First-principles data

DFT (r2SCAN) predicts that Ti7Ru3Pt6N3 [Pm-3m] has a volumetric mass density of 12.24 g cm⁻³, a formation energy with respect to competing phases of 37 meV atom⁻¹, a cohesive energy E_c of 6.42 eV/atom and a density of states at the Fermi energy of 0.25 per eV per atom.

hybrid DFT (HSE06) predicts that wurtzite-stannite Ag₂HgSe₄Sn has a calculated smallest direct band-gap energy E_g,dir of 0.43 eV and a calculated E_g^SOC of 0.38 eV.

BEEF-vdW, on RPBE's structures predicts that a (111)-oriented surface of cubic Ag₂₇In₄Ni [No. 221] (slab: large) has an adsorption energy ΔE_H calculated with the BEEF-vdW functional of -0.06 eV, an adsorption energy ΔE_Cl calculated with the BEEF-vdW functional of -1.17 eV and a BEEF-vdW adsorption energy of H relative to that of Cl of 1.12 eV.

DFT (r2SCAN) predicts that monoclinic La₂Pd [No. 12] has a volumetric mass density of 7.00 g cm⁻³, a formation energy with respect to competing phases of 26 meV atom⁻¹, a cohesive energy E_c of 4.55 eV/atom and a density of states at the Fermi energy of 0.83 per eV per atom.

r²SCAN+rVV10 gives a (100)-oriented surface of monoclinic Cr₂Ge₃O₁₂ [No. 15] a depth of the valence band maximum below the vacuum level in semilocal DFT of 8.33 eV and an electron affinity (semilocal DFT) of 6.89 eV.

hybrid DFT (HSE06) predicts that tetragonal O₄PoSi [No. 141] has a calculated smallest direct band-gap energy E_g,dir of 5.80 eV and a calculated E_g^SOC of 4.08 eV.

DFT (r2SCAN) predicts that hexagonal Ir₂O₉Se₃ [No. 176] has an elastic shear modulus of 31 GPa and a Young's modulus E of 80 GPa.

DFT-PBEsol predicts that cubic N₃OZr₄ [No. 221] has a bulk elastic modulus of 261 GPa.

DFT (r2SCAN) predicts that helium at an interstitial site in orthorhombic N₃NaSi₂ [No. 36] has a single-atom helium binding energy in the host of -1.62 eV, a lattice volume expansion due to a single helium interstitial of 3.0 Å³ and a M_tot(host cell + one He atom) − M_tot(host cell) of 0.00 Bohr magnetons.

PET-OMat gives orthorhombic Mn₂N₁₆ThU₇ [No. 38] (temperature: 1200) a CTE anisotropy Δα (max − min over a, b and c) between 300 K and 1200 K, from MD using a universal MLIP of 5.8 ppm/K.

r²SCAN+rVV10 gives orthorhombic BaN₄Si₂Sr [No. 57] a magnetization M of 0.00 μB per atom.

r²SCAN+rVV10 gives tetragonal OP₂Sr₃ [No. 127] a volume per atom of 22.5 Å3/atom.